Calculated properties

Compound & Symmetry & Case & expt. & Theory & Remark & Result \\
\hline
cubic V₃Si & - & Cr_V defect, 4.17% Cr-doped & - & r²SCAN+rVV10 & doubtful: the cells may differ in a second way, such as a distortion that only some of them made, so their differences needn't come from the stated change & density of states within about 0.4 eV of the Fermi level 1.141 states/eV per atom \\
IrCoPtAl & P4mm & Ge_Al defect, 12.5% Ge-doped & - & r²SCAN+rVV10 & - & density of states within about 0.4 eV of the Fermi level 0.500 states/eV per atom; spin polarisation near the Fermi level -38.73 %; net spin moment of the cell 20.83 μB; largest spin moment on one atom 2.208 μB \\
FeRh₂S₄ & I4₁/amd & In_Fe defect, site fraction 1/4 & - & PBEsol+DMFT & - & largest lasting moment of a d shell in the paramagnet 2.597 μB; largest instantaneous moment of a d shell 2.801 μB \\
In₄AlP₄Sb & Imm2 & neutral Liᵢ defect, 30-atom simulation cell & - & optB88-vdW & - & calculated widest gap near the Fermi level 0.319 eV; calculated gap between filled and empty levels 0.000 eV \\
Sn3Ge3Si4 & Cm & neutral Ge interstitial, 30-atom cell, from the pure elements & - & DFT-HSE06 & doubtful: it includes the strain energy of another functional's geometry & defect formation energy 3.61 eV \\
AgSn₂Sb₃ & Cc & neutral Vac_Sn defect (site 1 of 2), 36-atom simulation cell & - & DFT-HSE06 & doubtful: a label or description may not fit the structure that was computed & density of states within about 0.4 eV of the Fermi level 0.125 states/eV per atom \\
ZrTiN2 & P-3m1 & neutral Zr vacancy (site 1 of 2), 48-atom cell & - & DFT-r2SCAN & - & mean outward shift of the defect site's first shell of neighbours 0.069 Å; largest shift of a host atom 0.106 Å \\
Th₄Cu₃AgAs₄O₄ & I-42m & - & - & DFT-r2SCAN & - & density of states within about 0.4 eV of the Fermi level 0.038 states/eV per atom; energy of mixing from ThCuAsO and ThAgAsO in the P4/nmm structure 15.90 meV/atom \\
AlB2 & P6/mmm & F substituting for B, 1 in 36 & - & DFT-PBEsol & doubtful & substitution energy 1.29 eV \\
Ge₅Si₅C₂ & P3m1 & - & - & GFN1-xTB (tight binding) & - & calculated gap between filled and empty levels 0.000 eV \\
fergusonite YNbO4 & C2/c & Mo substituting for Y, 1 in 4 & undoped YNbO4 (C2/c): optical gap = 4.3 eV (luminescence excitation spectrum) & r²SCAN0 & doubtful & calculated widest gap near the Fermi level 3.866 eV \\
In₆Ga₂As₅Sb₃ & Pm & Sn_As defect (site 3 of 5), site fraction 1/10 & - & OFR2 & doubtful: it includes the strain energy of another functional's geometry & substitution energy 0.96 eV \\
NbW₆Mo & P4/mmm & neutral Mo_W defect (site 3 of 3), pure-element reservoirs, 32-atom supercell & - & vdW-DF-cx & doubtful: it includes the strain energy of another functional's geometry & defect formation energy -0.02 eV \\
FeGeO3 clinopyroxene & C2/c & (001) surface, 5.0 Å film & - & DFT-HSE06 & - & net moment 0.80 μB per atom \\
GaAl₂As₃ & Pmn2₁ & - & - & r²SCAN+SOC & doubtful & mean electron mass 0.33 electron masses \\
Cs₂MoOF₅ & - & (100)-oriented film, slab thickness ca. 10 Å, Miller indices {110} in the underlying cubic lattice, Br substitution at the outermost F positions & - & DFT-r2SCAN & - & net moment 0.11 μB per atom \\
NiZrGeAs & P4/nmm & Pt_Ni defect, site fraction 1/8 & - & DFT-PBEsol & - & density of states within about 0.4 eV of the Fermi level 0.589 states/eV per atom; spin polarisation near the Fermi level -6.60 %; largest spin moment on one atom 0.162 μB \\
CaPdBi(100) surface & Pnma & 11.1 Å thick & - & DFT-PBEsol & - & surface energy 0.89 J/m² \\
Mn₇CrCo₄Ge₄ & P-43m & - & - & LDA (VWN) & doubtful & density of states within about 0.4 eV of the Fermi level 0.752 states/eV per atom; spin polarisation near the Fermi level 48.69 %; largest spin moment on one atom 2.493 μB \\
1T-ZrTe2 & P-3m1 & Sr substituting for Zr, 1 in 9 & - & rVV10 & doubtful & density of states within about 0.4 eV of the Fermi level 0.336 states/eV per atom \\
Pd4Au5 & I4/mmm & - & - & EAM (force field) & - & volume 16.0 Å³ per atom \\
Cd₂SSe & P-4m2 & P_Se defect, site fraction 1/8 & - & DFT-PBEsol & doubtful & net spin moment of the cell 0.333 μB; largest spin moment on one atom 0.105 μB \\
InClBr₂ & C2 & atomically thin sheet, 2 layers thick & - & r²SCAN+D3(BJ) & - & cleavage energy 0.18 J/m² \\
PtBiSe & Pmn2₁ & - & - & DFT-r2SCAN & - & volume 23.9 Å³ per atom \\